DFT results

At the r2SCAN meta-GGA level, CsTiSe2 in C2/c shows a mean distance from the Cs site to its 8 nearest neighbours of 3.859 Å.